Calculated properties

monoclinic P21/c ZrO2 with 18.8% cation-site Yb doping and 4.69% of O sites vacant for charge compensation, σ = 0, single SQS configuration, Zr26Yb6O61; DFT-PBEsol (remark: not checked against measurements; the monoclinic phase is strongly distorted); ⟨ε∞⟩ 5.03
polar o-ZrO2 co-doped with cation-site V (12.5%) and anion-site N (6.25%), σ = 0, single SQS configuration, Zr28V4O60N4; r²SCAN+rVV10 (remark: not checked against measurements; the polar phase is strongly distorted; a more distorted form of the stress-free polar phase is lower); ⟨ε∞⟩ 5.40
Ce-doped polar orthorhombic Hf0.5Zr0.5O2 (Pca2₁) with Ce on 9.38% of cation sites, σ = 0, single SQS configuration, Zr15Hf14Ce3O64; r²SCAN+rVV10 (remark: not checked against measurements); ⟨ε∞⟩ 5.10
tetragonal (P42/nmc) ZrO2 with In on 6.25% of the cation sites and Ta on 6.25% of the cation sites, stress-free, one quasi-random Zr28In2Ta2O64 cell; r²SCAN+rVV10 (remark: not checked against measurements); ⟨ε∞⟩ 5.09
samarium-doped tetragonal Hf0.5Zr0.5O2 (space group P42/nmc) with Sm on 18.8% of its cation sites and compensating vacancies on 4.69% of its O sites, σ = 0, single SQS configuration, Hf13Zr13Sm6O61; r²SCAN+rVV10 (remark: not checked against measurements; the tetragonal cell is distorted, and is tetragonal only on average; nearer to cubic than to tetragonal); ⟨ε∞⟩ 4.78
undoped tetragonal HfO2 (P42/nmc) with charge-uncompensated vacancies on 6.25% of O sites, no applied stress or strain, modeled with a Hf32O60 cell; DFT-HSE06 (remark: not checked against measurements; the tetragonal cell is distorted, and is tetragonal only on average); ⟨ε∞⟩ 5.23
t-ZrO2 (space group P42/nmc) co-doped with 6.25% Y and 6.25% Gd on cation sites plus 3.12% compensating V_O per O site, σ = 0, single SQS configuration, Zr28Y2Gd2O62; DFT-HSE06 (remark: not checked against measurements; the tetragonal cell is distorted, and is tetragonal only on average); ⟨ε∞⟩ 4.59
tetragonal P42/nmc ZrO2 with Ti substituting 12.5% of the cations, film constrained in plane to the (001) net of the polar phase, biaxially strained by +2%, own lowest-energy orientation, alloy modeled by one Zr28Ti4O64 SQS; DFT (LDA) (remark: not checked against measurements; the tetragonal cell is distorted, and is tetragonal only on average); ⟨ε∞⟩ 5.61
tetragonal (P42/nmc) HfO2 with Ti on 18.8% of the cation sites, stress-free, one quasi-random Hf26Ti6O64 cell; DFT-HSE06 (remark: not checked against measurements; the tetragonal cell is distorted, and is tetragonal only on average; the cell is held, and may deform if free); ⟨ε∞⟩ 4.56
monoclinic (P21/c) HfO2 with Al on 6.25% of the cation sites and P on 6.25% of the cation sites, stress-free, one quasi-random Hf28Al2P2O64 cell; DFT-PBEsol (remark: not checked against measurements); ⟨ε∞⟩ 4.72
tetragonal P42/nmc HfO2, in-plane lattice fixed to the polar phase's (011) plane at -3% biaxial strain, most stable orientation of this phase; r²SCAN+rVV10 (remark: not checked against measurements; the tetragonal cell is distorted, and is tetragonal only on average); ⟨ε∞⟩ 4.52
vacancy-compensated Gd-doped Pca2₁ ZrO2, Gd on 12.5% of cation sites and vacancies on 3.12% of O sites, σ = 0, single SQS configuration, Zr28Gd4O62; DFT-HSE06 (remark: not checked against measurements; a more distorted form of the stress-free polar phase is lower); ⟨ε∞⟩ 4.52
P21/c HfO2 with 6.25% of the cations replaced by C, σ = 0, single SQS configuration, Hf30C2O64; DFT-PBEsol (remark: not checked against measurements); ⟨ε∞⟩ 4.78
tetragonal P42/nmc Hf0.5Zr0.5O2 with Gd and Ta substituting 12.5% and 12.5% of the cations, respectively, σ = 0, single SQS configuration, Hf12Zr12Gd4Ta4O64; r²SCAN+rVV10 (remark: not checked against measurements; the tetragonal cell is distorted, and is tetragonal only on average); ⟨ε∞⟩ 4.91
tetragonal (P42/nmc) HfO2 with Y on 6.25% of the cation sites and F on 3.12% of the anion sites, stress-free, one quasi-random Hf30Y2O62F2 cell; DFT-r2SCAN (remark: not checked against measurements; the tetragonal cell is distorted, and is tetragonal only on average; the cell is held, and may deform if free); ⟨ε∞⟩ 4.60
monoclinic P21/c ZrO2 with 6.25% cation-site Gd doping and 1.56% of O sites vacant for charge compensation, σ = 0, single SQS configuration, Zr30Gd2O63; DFT-PBEsol (remark: not checked against measurements); ⟨ε∞⟩ 5.20